nitrogen-on-oxygen substitutional defect in amorphous indium-gallium-zinc oxide (In:Ga:Zn molar ratio of 3:1:1), O site with Zn–O = 1.91 Å and In–O = 2.02, 2.03 Å before defect formation by hybrid DFT (HSE06) (remark: a learned potential made the glass; not checked against measurements, and a related check on crystals missed; a single hole may be bound too weakly; one site in one model) → transition level below conduction band (+1/0) 0.39 eV, transition level below conduction band (0/-1) 0.56 eV, transition level above valence band (+1/0) 1.83 eV, transition level above valence band (0/-1) 1.66 eV
N_O defect in a-Ga-Zn-O (Ga/Zn = 1/1), O site with Ga–O = 1.89 Å and Zn–O = 1.94, 1.97, 2.05 Å before defect formation, E_F = E_CBM, chemical potentials from ½N2 and ½O2 by DD-PBE0 (remark: a learned potential made the glass; not checked against measurements, and a related check on crystals missed; a single hole may be bound too weakly; one site in one model) → formation energy (charge 0) 4.84 eV
attack of HF2⁻, accompanied by NH4⁺, that cleaves the Si–Ge bond of SiH2(GeH3)-GeH3 (a molecular model of SiGe) in water, associative route in 1 M pre-associated etchant with 3 extra explicit solvent waters by ωB97M-V/SMD//B3LYP-D4 (remark: this method missed its lab check; rough, as its top isn't a saddle; ωB97M-V's barriers for Ge and SiGe are far above those from measured etch rates) → Gibbs energy barrier at 25 °C (largest rise from the reactants or any minimum reached first) 85.8 kJ/mol, log10 of the Eyring rate per bond in s⁻¹ (25 °C, 1 mol/L of preassociated etchant) -2.2
gas-phase dissociative attachment (e + TeH(NCO) → NCO⁻ + TeH) by ωB97M-V//ωB97X-D3(BJ) (remark: not checked against measurements) → thermochemical threshold energy at 0 K -1.13 eV
InGaZnO4 quenched into the amorphous state at 270 K ps⁻¹, O atom (bonded to 2 In, 1 Ga and 1 Zn; to 2 In and 1 Ga without the defect; 2.05 Å from the defect) at an O vacancy holding one H (charge -1; as H on metal; the missing O was bonded to 1 In, 1 Ga and 1 Zn; nearest metals Zn at 1.5 Å, Ga at 2.0 Å, In at 2.8 Å, In at 3.2 Å and Ga at 3.3 Å) by HSE06 on r2SCAN geometries (remark: such values missed their lab check; a learned potential made the glass; it may ionize in a larger cell; metals trap two of the electrons, and in HSE06 such forms are almost never as stable as charge +1) → quadrupole coupling C_Q of ¹⁷O 3.22 MHz
(01-12) GaF3 at the fivefold site, reaction Ga(acac)3* → Ga vacancy + Ga(acac)3(g) at a top Ga atom (originally bonded to 5 F), cell area 2.01 nm² by RPBE//r2SCAN+rVV10 (remark: not checked against measurements; a state may be metastable) → desorption energy of the etch product -1.18 eV
zinc-blende InP (F-43m), vacancy of In next to a vacancy of P, charge +1, spin 1/2, about Cs symmetry, nucleus: P with 3 In at 2.51 to 2.53 Å, 3.98 Å from the atom with the most spin, mean of 2 alike by hybrid DFT (HSE06) (remark: the isotropic part lacks core polarization) → principal ³¹P hyperfine value (smallest in size) 60.8 MHz, principal ³¹P hyperfine value (middle in size) 61.6 MHz, principal ³¹P hyperfine value (largest in size) 83.9 MHz
NH3 on Cp-precovered Mo(110) (1.7 Cp/nm²), A = 1.75 nm² by optB88-vdW//rev-vdW-DF2 (remark: the same calculation in rev-vdW-DF2 missed its lab check on clean surfaces) → adsorption energy (negative if bound) -0.92 eV